We ran r²SCAN on Ir3Si5 (No. 14) and found that its cohesive energy with spin-orbit coupling is 5.95 eV/atom.
When La2W3O12 (C2/c) is calculated with r²SCAN, the cohesive energy with spin-orbit coupling is 6.66 eV/atom.
When Hf(SO4)2·4H2O (No. 70) is calculated with r²SCAN+rVV10, the cohesive energy with spin-orbit coupling is 4.44 eV/atom.
When K2Pt(OH)6 (No. 147) is calculated with r²SCAN+rVV10, the cohesive energy with spin-orbit coupling is 3.81 eV/atom.
We ran r²SCAN+rVV10 on NbIrS4 (No. 31) and found that its cohesive energy with spin-orbit coupling is 5.20 eV/atom.